{"compound": "Ga1 P1", "system": "carriers: holes, per-atom: 0.1", "method": "r2SCAN", "r2SCAN superconducting transition temperature at a doping of 0.1 holes per atom [K]": 0.0, "superconducting critical temperature T_c at a hole doping of 0.1 per atom (anisotropic theory, r2SCAN) [K]": 0.0, "electron-phonon coupling strength calculated with r2SCAN at a hole concentration of 0.1 per atom": 0.30, "logarithmic average phonon frequency ω_log at 0.1 holes per atom in r2SCAN [meV]": 22.4}